a 6-atom Pt cluster on monolayer 1T-PtSe2 (lowest form found, unreacted with the surface) was studied in GGA-PBEsol (remark: the same calculation in r2SCAN+rVV10 missed its lab check; rests on an intact structure that is metastable against reacting with the surface), where its binding energy per atom against isolated adatoms (positive if bound) equals 1.01 eV, its energy to detach one atom as an isolated adatom equals 1.64 eV, its energy per atom relative to the bulk metal equals 1.74 eV, its energy to split into adsorbed clusters of 4 and 2 atoms equals 2.44 eV and its energy to split into adsorbed clusters of 3 and 3 atoms equals 2.54 eV. Within GGA-PBEsol, a 5-atom Mg cluster on β-Si3N4(10-10) with 4.5 NH2 and 4.5 NH per nm² (lowest form found, unreacted with the surface) (remark: the same calculation in r2SCAN+rVV10 missed its lab check) is found to have a binding energy per atom against isolated adatoms (positive if bound) of 0.56 eV, an energy per atom relative to the bulk metal of 0.90 eV, a binding energy per atom against free atoms (positive if bound) of 0.82 eV and an energy to split into adsorbed clusters of 3 and 2 atoms of 1.37 eV.